Calculated properties

We ran rev-vdW-DF2 on Ru in place of one Rh atom 3.3 Å below the Si-terminated MnP-type RhSi(011) surface (axes b < a < c) and found that its Ru height above the topmost atoms of the clean surface is -3.31 angstrom, its deviation of the ruthenium atom from the regular lattice position is 0.04 angstrom, its nearest Ru–Si separation is 2.40 angstrom, its nearest Ru–Rh separation is 2.86 angstrom, its Bader charge of the ruthenium atom is -0.70 e and its maximum displacement of the host atoms is 0.11 angstrom.